Simulation summary

ZrFe5Ga7 (No. 8), neutral iron vacancy (V_Fe) (next to 3 Fe and 7 Ga), supercell size: 26 atoms by GGA-PBEsol -> density of states within about 0.4 eV of the Fermi level 0.651 states/eV per atom, spin polarisation near the Fermi level -17.75 %, net spin moment of the cell 14.84 μB, largest spin moment on one atom 2.133 μB